Calculated properties

formula  space group  method  resistivity at 300 K [μΩ cm]
ZnGa₃Ca₂  No. 8  DFT (PBEsol)  27.9